First-principles data

When Sb in Si(001) at +1% strain under H at Δμ = −0.04 eV is calculated with r2SCAN, the surface energy is 0.300 J/m², the distance to a phase boundary is 0.14 eV and the segregation energy is -1.09 eV. When Si in −1.5% strained Ge(001) in the presence of Sb (Δμ = −0.03 eV) is calculated with r2SCAN, the surface energy is 0.262 J/m², the clearing potential is -0.808 eV, the mean surface stress is 0.0145 N/m, the distance to a phase boundary is 0.78 eV and the segregation energy is 0.0431 eV. We ran LDA on As in −1% strained Ge(001) in the presence of Sb (Δμ = −0.2 eV) and found that its surface energy is 0.588 J/m², its clearing potential is -0.670 eV, its mean surface stress is 0.187 N/m, its distance to a phase boundary is 0.47 eV and its segregation energy is -0.829 eV.